{"formula": "BaSrZn2", "sg": "P4/mmm", "xc": "PET-MAD-S 1.6 (machine-learned potential)", "elastic constant C44 [GPa]": 21.16, "Poisson's ratio (Hill average)": 0.232, "longitudinal speed of sound in a polycrystal [km/s]": 3.248, "transverse speed of sound in a polycrystal [km/s]": 1.919, "elastic Debye temperature [K]": 200.6}
{"formula": "RbBaSb", "sg": "P4/nmm", "xc": "PET-OMat-S+D3(BJ) (machine-learned potential)", "elastic constant C44 [GPa]": 4.81, "Poisson's ratio (Hill average)": 0.318, "longitudinal speed of sound in a polycrystal [km/s]": 2.546, "transverse speed of sound in a polycrystal [km/s]": 1.316, "elastic Debye temperature [K]": 119.2}
{"formula": "barium indium oxide (Ba2In2O5)", "sg": "P4/mmm, tetragonal", "xc": "MACE-MPA-0 (machine-learned potential)", "elastic constant C44 [GPa]": 37.57, "Poisson's ratio (Hill average)": 0.344}
{"formula": "Zr4AlC2Sb", "sg": "P-6m2, hexagonal", "xc": "MACE-MPA-0 (machine-learned potential)", "elastic constant C44 [GPa]": 88.33, "Poisson's ratio (Hill average)": 0.278, "longitudinal speed of sound in a polycrystal [km/s]": 6.306, "transverse speed of sound in a polycrystal [km/s]": 3.497, "elastic Debye temperature [K]": 446.3}